Computed values

We ran DD-RSH-CAM on Au on Ti's site in rutile TiO2 (P42/mnm) and found that its minimum Au–O interatomic distance in charge state +1 is 1.97 Å, its off-center displacement of Au (charge state +1) is 0.00 Å, its minimum Au–O interatomic distance in charge state -1 is 1.99 Å, its off-center displacement of Au (charge state -1) is 0.00 Å, its minimum Au–O interatomic distance in charge state -2 is 2.12 Å and its off-center displacement of Au (charge state -2) is 0.00 Å. When Au on Hf's site in HfO2 (P42/nmc) is calculated with DD-RSH-CAM (remark: this charge state isn't settled), the minimum Au–O interatomic distance in charge state -3 is 2.41 Å and the off-center displacement of Au (charge state -3) is 0.02 Å. When Au$_\text{Sn}$ in ordered inverse spinel Zn$_{2}$SnO$_{4}$ (P4$_{1}$22) is calculated with HSE06 hybrid DFT (remark: this charge state isn't settled), the minimum Au–O interatomic distance in charge state +1 is 1.98 Å, the off-center displacement of Au (charge state +1) is 0.06 Å, the minimum Au–O interatomic distance in charge state 0 is 1.99 Å, the off-center displacement of Au (charge state 0) is 0.04 Å, the minimum Au–O interatomic distance in charge state -1 is 1.99 Å and the off-center displacement of Au (charge state -1) is 0.02 Å. We ran r2SCAN meta-GGA on Au$_\text{Ga}$ in monoclinic Ga$_{2}$O$_{3}$ (on the 4i site with 6 O neighbours at a mean 2.00 Å) and found that its minimum Au–O interatomic distance in charge state -2 is 2.04 Å and its off-center displacement of Au (charge state -2) is 1.08 Å.